Calculated properties

LAK on r²SCAN geometries run on amorphous In-Zn-O with In:Zn = 1:5, Zn atom (neighbours O at 1.92, 1.94 and 1.95 Å; H at 1.71 Å; nearest metal Zn at 2.92 Å; 1.71 Å from the defect) at interstitial H (charge -1; as H on metal; nearest metals Zn at 1.7 Å, Zn at 1.7 Å, Zn at 1.7 Å, Zn at 3.3 Å and Zn at 3.4 Å) (remark: such values missed their lab check; a learned potential made the glass; usually not the lowest form at this charge; the sign means little, as η is near 1) finished: C_Q (e²qQ/h) of ⁶⁷Zn = 21.2 MHz, EFG tensor asymmetry = 0.90
HSE06 on r²SCAN geometries run on amorphous Ga-Zn-O with Ga:Zn = 1:5, Zn atom (bonded to 4 O at 1.91 to 2.12 Å), quenched structure 4, no defects (remark: such values missed their lab check; a learned potential made the glass) finished: C_Q (e²qQ/h) of ⁶⁷Zn = 23.5 MHz